DFT results

| formula | symmetry | case | functional | result |
|---|---|---|---|---|
| As1 B3 P1 Sb1 | P3m1 | external pressure of 4 GPa | N12 | average volume per atom 14 Å³ per atom |
| RbLiMgSe2 | I-4m2 | - | DD-RSH-CAM | calculated band gap 4.4 eV |